{"compound": "clean p(2×2)-reconstructed Ge(100) surface with buckled dimers", "system": "etch step (*Ge)2(*GeF)GeF → (*Ge)2GeF2 + *Ge (F moving from its neighbour; once the site has reacted with 1 F2), 1.28 nm² supercell", "method": "RPBE//r²SCAN+rVV10", "remark": "not checked against measurements", "reaction energy [eV]": 1.15}
{"compound": "gas-phase ligand exchange Ru(Me-amd)2(CO)2 + SiH2Cl2 → Ru(Me-amd)Cl(CO)2 + SiH2ClN(C(CH3)(NCH3))(CH3)", "system": "Me-amd: N,N'-dimethylacetamidinate", "method": "ωB97M-V//ωB97X-D3(BJ)", "remark": "not checked against measurements; the saddle lies below the separated products", "singlet TS enthalpy relative to isolated reactants (T = 298 K) [kJ mol⁻¹]": 0.0}